Simulation summary

r2SCAN meta-GGA predicts that InAlHg<sub>4</sub>Sr<sub>2</sub>Si<sub>2</sub> in C2 (remark: without LO-TO splitting) has a highest optical phonon frequency at Γ of 311 cm^-1.
SevenNet-l3i5 (machine-learned potential) gives magnesium cadmium telluride (MgCd<sub>5</sub>Te<sub>6</sub>) in C222 (remark: without LO-TO splitting) a highest optical phonon frequency at Γ of 228 cm^-1.
PET-MAD-S 1.6 (machine-learned potential) gives PbGe2SSe2 in P-3m1 (remark: without LO-TO splitting) a highest optical phonon frequency at Γ of 202 cm^-1.
r2SCAN meta-GGA gives GeSi<sub>4</sub>C in Cm (remark: without LO-TO splitting) a highest optical phonon frequency at Γ of 727 cm^-1.
GAM gives Hg<sub>4</sub>SSe<sub>2</sub>Te in P-4m2 (remark: without LO-TO splitting) a highest optical phonon frequency at Γ of 191 cm^-1.
SevenNet-0 (machine-learned potential) predicts that B20 RuGe in P2<sub>1</sub>3 ([110] axis strained uniaxially by -1%) (remark: without LO-TO splitting) has a highest optical phonon frequency at Γ of 224 cm^-1.
HSE06 hybrid DFT predicts that copper manganese indium sulfide (CuMn<sub>2</sub>InS<sub>4</sub>) in I-42m (lattice fixed to that of CuMn<sub>2</sub>InSe<sub>4</sub>) (remark: without LO-TO splitting) has a highest optical phonon frequency at Γ of 274 cm^-1.
DFT (PBEsol) gives CoFeMn<sub>2</sub>Ba<sub>2</sub>P<sub>4</sub> in C222 (remark: without LO-TO splitting) a highest optical phonon frequency at Γ of 435 cm^-1.